Calculated properties

bare W(110), 1-hexene adsorbed, 1.13 nm² cell
functional: rev-vdW-DF2//r²SCAN+rVV10
remark: this method missed its lab check on desorption
molecular adsorption energy (negative if bound): -2.09 eV

amorphous indium gallium zinc oxide with an atomic ratio of In:Ga:Zn = 1:1:2, H on metal at an O vacancy holding one H (charge -1; with two electrons trapped on metals)
functional: r²SCAN
remark: such values missed their lab check, which had only other elements; a learned potential made the glass; most sites may ionize in a larger cell; most sites include a lasting rearrangement of the glass; most sites are probably less stable than at charge +1
site-averaged ²H NMR quadrupolar coupling magnitude C_Q (13 sites): 0.066 MHz
min. absolute ²H QCC (C_Q, 13 sites): 0.046 MHz
max. absolute ²H QCC (C_Q, 13 sites): 0.082 MHz
1σ variation over 13 sites in the unsigned ²H NMR quadrupolar coupling C_Q: 0.011 MHz
size of the quadrupole coupling C_Q of ²H (mean over the 4 sites where it's bonded to 1 Ga and 1 Zn): 0.073 MHz
size of the quadrupole coupling C_Q of ²H (mean over the 4 sites where it's bonded to 1 In and 1 Zn): 0.065 MHz